Simulation summary

Crystal	Space group	System	Method	Surface energy [J/m²]
Pt₅Au₄	I4/mmm	(110) face, 12.0-Å-thick slab	MACE-MPA-0 (machine-learned potential)	1.19